| Crystal | Symmetry | Case | Functional | Remark | Result | measured |
|---|---|---|---|---|---|---|
| CoAu5 | Cmmm | - | GGA-PBEsol | not the ground state | volume 16.1 Å³/atom | - |
| Y2ReRu2 | Immm | - | r²SCAN | - | density 9.319 g/cm³; average nearest-neighbor distance 2.716 Å; cell length a 4.014 Å; b lattice parameter 5.574 Å; c-axis length 9.017 Å; average distance from the Re site to its 4 nearest neighbors 2.510 Å | - |
| ordered Hg0.25Cd0.75S0.875Se0.125 | P3m1 | - | HSE | - | theoretical minimum direct band gap 1.287 eV | - |
| BHf2Mn6 | Fm-3m | - | r²SCAN | - | formation energy from the elements -0.11 eV atom⁻¹ | - |
| Se5Ta2 | Pmmn | - | GLLB-SC | - | theoretical minimum direct band gap 1.586 eV | - |
| ordered Ba0.75Ca0.25Te0.5Se0.5 | Ima2 | - | GGA-PBEsol | - | configurational energy (Cmmm ordering taken as zero) -38.49 meV per atom | - |
| AuPt3Sn4Sr2 | P-4m2 | - | DFT-LDA | doubtful: it includes the strain energy of another functional's geometry | formation energy from the elements -0.76 eV atom⁻¹ | - |
| neodymium copper oxide (Nd2CuO4) | I4/mmm | - | HSE | doubtful: the run may have ended in a false, metastable or unconverged electronic or spin state | theoretical band gap Eg 0.00 eV | - |
| rubidium dibromoiodate (RbIBr2) | R-3m | - | PBEsol+D3 | - | me* 1.03 m₀ | - |
| CdPb4S3Se2 | I4/mmm | - | GGA-PBEsol | - | minimum optical phonon frequency ω_min at the Γ point (imaginary modes negative) -75.69 cm-1 | - |
| BaZn2O3 | Immm | - | rigid-ion Morse (force field) | doubtful: it relaxed to a cell whose proportions differ from the given one's by over 8% | volume 12.9 Å³/atom | - |
| CoPtFe6 | P-6m2 | - | r2SCAN+rVV10 | not the ground state | formation energy from the elements 0.00 eV atom⁻¹ | - |
| Co4Ni3Ag | P2/m | - | OFR2 | - | D(E) averaged from about 0.2 eV below to about 0.2 eV above EF 0.972 states/eV per atom; spin polarization around the Fermi energy -69.66 %; maximum site-projected spin moment 1.787 μB | - |
| Na2AuCoO4 | Pm | at 2 GPa | HSE | - | net magnetic moment μ 0.00 Bohr magnetons per atom | - |
| C4H10N4O2 | P21/c | - | HSE06+D3 | - | shortest center-to-vertex distance in the H coordination polyhedron 0.991 Å; distance from hydrogen to the furthest atom in its first coordination sphere 1.094 Å | - |
| ordered K0.6Li0.4NbO3 | P4/mbm | +3% biaxial strain in (110), no Poisson relaxation | HISS | - | theoretical band gap Eg 3.54 eV | unstrained K0.6Li0.4NbO3 (P4bm): band gap 3.2 eV (298 K) |
| Ag2Au4In3 | C2/m | - | TM | doubtful: it relaxed to a cell whose proportions differ from the given one's by over 8% | formation energy from the elements -0.13 eV atom⁻¹ | - |
| HfS3TeV | P3m1 | - | rev-vdW-DF2 | - | volume 21.9 Å³/atom | - |
| Zn3CdHgSeTe4 | Pm | - | Stillinger-Weber (force field) | - | volume 29.2 Å³/atom | - |
| Mo4TaW5 | P4/mmm | - | HSE | doubtful: it includes the strain energy of another functional's geometry | formation energy from the elements -0.05 eV atom⁻¹ | - |
| N2VZr | P3m1 | - | GGA-PBEsol | - | volume 10.1 Å³/atom | - |
| La2CuO4 | Cmce | +2% biaxial strain in the (001) plane, other dimensions held | PET-OMAD-S (machine-learned potential) | doubtful: it relaxed to a cell whose proportions differ from the given one's by over 8% | energy relative to the unstrained structure 8.309 meV per atom; mean in-plane stress (negative in compression) 4.322 GPa | - |
| FeHfLiO6Sn | R3 | - | GGA-PBEsol | not the ground state | maximum site-projected spin moment 3.987 μB | - |
| Cr3Fe | Pm-3n | - | HSE | doubtful | D(E) averaged from about 0.2 eV below to about 0.2 eV above EF 1.068 states/eV per atom; Voigt–Reuss–Hill shear modulus 125.7 GPa; modulus of elasticity (Hill average) 330.4 GPa; elastic stiffness coefficient c11 540.1 GPa; elastic stiffness coefficient c12 173.8 GPa; elastic stiffness coefficient c44 97.33 GPa | - |
| AlRbS2 | C2/c | - | PET-OMat-S+D3(BJ) (machine-learned potential) | - | K0 20 GPa | - |
| Ge4NbNi4W3 | Pm | - | r²SCAN | - | shortest center-to-vertex distance in the Ni coordination polyhedron 2.303 Å; distance from nickel to the furthest atom in its first coordination sphere 2.369 Å | - |
| AgBr6Cs2Cu | I4/mmm | +3% (001) biaxial strain | r²SCAN | - | strain along the (001) plane normal -1.238 % | - |
| NaAgTlPO4 | I-4 | on the lattice of KNaTlPO4 | DSH | - | theoretical minimum direct band gap 5.418 eV | - |
| ZrMoWO8 | Cm | -0.75% uniaxial strain along [010] | SevenNet-0 (machine-learned potential) | - | volume 18.1 Å³/atom | - |
| MgMnRh2 | Fm-3m | constrained to the MgTaRh2 lattice | GGA-PBEsol | - | net magnetic moment μ 0.94 Bohr magnetons per atom | - |
| HOSeYb | P21/m | - | EV93 | doubtful | hole conductivity effective mass (directional harmonic mean) 0.833 m₀ | - |
| ordered Ni3Si0.5Ge0.5 | P4/mmm | P4/mmm atomic arrangement with 67% mixed pairs | PET-OMAD-S (machine-learned potential) | - | configurational energy (Fm-3m ordering taken as zero) -3.261 meV per atom | - |